Simulation summary

crystal  theory  remark  result
decomposition of surface-bound NBN to surface-bound BN and nitrogen adatom on Rh(211)  harmonic transition-state theory on RPBE//rev-vdW-DF2  the barrier may be too low, as DFT didn't follow the whole path  log10 of the forward rate constant in s⁻¹ (200 °C) 7.0; log10 of the forward rate constant in s⁻¹ (300 °C) 8.1; log10 of the forward rate constant in s⁻¹ (400 °C) 8.8; log10 of the backward rate constant in s⁻¹ (300 °C, per site at unit coverages) 2.7
decomposition of surface-bound CH2CHCHCH2 to surface-bound CH2CHCCH2 and hydrogen adatom on Mo(110)  harmonic transition-state theory on r2SCAN+rVV10//rev-vdW-DF2  the same calculation in rev-vdW-DF2 missed its lab check on barriers  log10 of the forward rate constant in s⁻¹ (200 °C) 10.4; log10 of the forward rate constant in s⁻¹ (300 °C) 10.9; log10 of the forward rate constant in s⁻¹ (400 °C) 11.3; log10 of the backward rate constant in s⁻¹ (300 °C, per site at unit coverages) 4.6; log10 of the reaction probability per collision from the gas (300 °C) 0.0
the reaction cyclo[C(CH3)N(CH3)SiN(CH3)]* → SiN(C(CH3)(NCH3))(CH3)* on Ru(10-11)  harmonic transition-state theory on rev-vdW-DF2  this method missed its lab check on barriers  log10 of the forward rate constant in s⁻¹ (200 °C) 11.4; log10 of the forward rate constant in s⁻¹ (300 °C) 11.7; log10 of the forward rate constant in s⁻¹ (400 °C) 11.9; log10 of the backward rate constant in s⁻¹ (300 °C) 5.7
the reaction CH2* → CH* + H* on Si-terminated C54-TiSi2(111)  harmonic transition-state theory on r2SCAN+rVV10//rev-vdW-DF2  the same calculation in rev-vdW-DF2 missed its lab check on barriers  log10 of the forward rate constant in s⁻¹ (200 °C) 7.0; log10 of the forward rate constant in s⁻¹ (300 °C) 8.0; log10 of the forward rate constant in s⁻¹ (400 °C) 8.8; log10 of the backward rate constant in s⁻¹ (300 °C, per site at unit coverages) 6.8
the reaction Si2H6* + I* → SiH3SiH2* + HI* on Si-terminated NbSi2(10-12)  harmonic transition-state theory on optB88-vdW//rev-vdW-DF2  the same calculation in rev-vdW-DF2 missed its lab check on barriers; only an estimate, as no saddle converged  log10 of the forward rate constant in s⁻¹ (200 °C, per site at unit coverages) 0.6; log10 of the forward rate constant in s⁻¹ (300 °C, per site at unit coverages) 2.8; log10 of the forward rate constant in s⁻¹ (400 °C, per site at unit coverages) 4.4; log10 of the backward rate constant in s⁻¹ (300 °C, per site at unit coverages) 11.3
decomposition of surface-bound Ir(CH2CHCH2)2 to surface-bound Ir(CH2CHCH2)(CH2CCH2) and hydrogen adatom on Ir(211)  harmonic transition-state theory on RPBE//rev-vdW-DF2  -  log10 of the forward rate constant in s⁻¹ (200 °C) 7.9; log10 of the forward rate constant in s⁻¹ (300 °C) 8.8; log10 of the forward rate constant in s⁻¹ (400 °C) 9.5; log10 of the backward rate constant in s⁻¹ (300 °C, per site at unit coverages) 4.7
the reaction NH3* + Cl* → NH2* + HCl* on N/Ti-terminated TiN(100)  harmonic transition-state theory on r2SCAN+rVV10//rev-vdW-DF2  the same calculation in rev-vdW-DF2 missed its lab check on barriers; freeing the products takes more than this barrier; a lower minimum lies just before the saddle; no saddle, and the path may rise further; a reactant or product has no intact minimum  log10 of the forward rate constant in s⁻¹ (200 °C, per site at unit coverages) -6.7; log10 of the forward rate constant in s⁻¹ (300 °C, per site at unit coverages) -3.1; log10 of the forward rate constant in s⁻¹ (400 °C, per site at unit coverages) -0.5
Mo(NH)(OH)Cl2* dissociation to Mo(OH)Cl2* + NH* on β-Mo2N(001) (Mo/N termination)  harmonic transition-state theory on rev-vdW-DF2  this method missed its lab check on barriers; the program warned about an electronic state  log10 of the forward rate constant in s⁻¹ (200 °C) -2.0; log10 of the forward rate constant in s⁻¹ (300 °C) 0.6; log10 of the forward rate constant in s⁻¹ (400 °C) 2.4